{"formula": "cubic CoSi2", "sg": "Fm-3m, No. 225", "case": "fluorine interstitial (F_{i})", "xc": "RPBE + defect scattering theory", "remark": "not checked against measurements; may not be converged with the cell's size", "Δρ0/c in the dilute limit [μΩ cm per at.%]": 14.7}
{"formula": "neutral Li atom interacting with a neutral Hf atom in vacuum", "case": "lowest electronic state found, classical scattering, repulsive part of the potential, Hf projectile on a stationary Li target, lab-frame energy", "xc": "scalar-relativistic r2SCAN", "remark": "not checked against measurements", "nuclear stopping cross-section Sn(E) at E = 2672 eV [eV Å²]": 409, "nuclear stopping cross-section Sn(E) at E = 8016 eV [eV Å²]": 649, "nuclear stopping cross-section Sn(E) at E = 26719 eV [eV Å²]": 975, "nuclear stopping cross-section Sn(E) at E = 80157 eV [eV Å²]": 1240}